compound & space group & method & remark & net spin moment [μB/atom] \\
\hline
FeNb$_2$NiSi$_2$ & I-42d, no. 122 & r2SCAN & - & 0.00 \\
pyrochlore Lu$_2$O$_7$Ti$_2$ & - & r2SCAN & - & 0.00 \\
BiCs$_2$F$_5$ & P-1, no. 2 & r2SCAN & - & 0.00 \\
Rh$_3$Te$_8$ & R-3, no. 148 & r2SCAN+rVV10 & - & 0.00 \\
AsF$_8$Tl & P1, no. 1 & r2SCAN+rVV10 & - & 0.00 \\
VNiB & Cmcm & r2SCAN & - & 0.00 \\
K2NaAlP2 & Ibam & r2SCAN & - & 0.00 \\
Mo$_5$S$_{13}$V$_2$ & R3, no. 146 & LDA & - & 0.00 \\
SmPdSb2 & P4/nmm & r2SCAN & 4f moments left out & 0.00 \\
F$_6$K$_2$Pb & P-3m1, no. 164 & r2SCAN+rVV10 & - & 0.00 \\
KRh2As2 & I4/mmm & r2SCAN+rVV10 & - & 0.00 \\
IrSiTh & I4$_1$md, no. 109 & r2SCAN & - & 0.00 \\
Cd$_2$IP & I-42d, no. 122 & r2SCAN+rVV10 & - & 0.00 \\
O$_4$Rb$_2$Zn$_3$ & Iba2, no. 45 & r2SCAN+rVV10 & - & 0.00 \\
Cs$_2$O$_2$Zn & Ibam, no. 72 & r2SCAN & - & 0.00 \\
CdGaAlTe4 & I-4 & HSE06+D3 & - & 0.00 \\